crystal; space group; experiment; functional; calculated widest gap near the Fermi level [eV]; calculated gap between filled and empty levels [eV]
epsilon-FeSi; -; band gap = 0.05 eV (B20, at low temperature, approximate); sX-LDA; 2.126; 2.126
AgSbS₂; P1̄; AgSbS2 (phase not stated): band gap = 1.72 eV; M05-2X; 4.596; 4.596